1. BaPd2GaSb (P4/nmm), (100) surface, 9.3 Å film: v2-sregTM vacuum work function 3.60 eV
2. MnCo3 (I4/mmm), (100) surface, 8.6 Å film: HSEsol (remark: doubtful) vacuum work function 4.05 eV
3. (001)-oriented monoclinic Ag2GaZn8 surface (#12), thickness t = 19.0 Å: r2SCAN+rVV10 vacuum work function 4.26 eV
4. PtNiAgAl3 (P3m1), (11-20) surface, 4.3 Å film: HSE06 hybrid DFT vacuum work function 4.51 eV